First-principles data

Calculations on NiCr₂PaO₈ [I4̄m2, tetragonal] with r2SCAN+U yield a magnetic moment per atom of 0.08 μB per atom.
With r²SCAN, we obtain for La₂Co₃RuSi₄ [P4̄m2, tetragonal] a DOS(EF) of 0.59 per eV per atom.